DFT results

- hcp Fe (space group P63/mmc): PW91 (remark: doubtful) DOS within ~0.2 eV of E_F 1.285 states/eV per atom, ⟨v_F⟩ 3.561 10⁵ m/s
- L10 NiZn (space group P4/mmm), -0.8% biaxial strain in the (001) plane: rSCAN DOS within ~0.2 eV of E_F 0.291 states/eV per atom, ⟨v_F⟩ 7.888 10⁵ m/s
- InGaNSb (space group P3m1, No. 156): DFT-PBE DOS within ~0.2 eV of E_F 0.209 states/eV per atom
- Ti4AlC2Sn (space group P-6m2, No. 187), strained +6.75% in shear between [11-20] and [0001]: LAK DOS within ~0.2 eV of E_F 0.327 states/eV per atom
- Sn4C3Ge (space group R3m, No. 160), +2.4% (0001) biaxial strain: DFT (LDA) DOS within ~0.2 eV of E_F 0.152 states/eV per atom, mean in-plane stress (negative in compression) 4.714 GPa
- ordered Zr0.75Ti0.25N (space group R-3m, No. 166): DFT (LDA) DOS within ~0.2 eV of E_F 0.329 states/eV per atom
- AuCoSn8 (space group C222, No. 21): DFT-PBEsol (remark: doubtful) DOS within ~0.2 eV of E_F 0.383 states/eV per atom
- VFe2Co (space group P4/mmm, No. 123): DFT-r2SCAN (remark: doubtful) DOS within ~0.2 eV of E_F 0.692 states/eV per atom, ⟨v_F⟩ 3.271 10⁵ m/s, spin polarisation in the vicinity of the Fermi level -21.81 %, largest local spin magnetic moment μ_spin 2.532 μB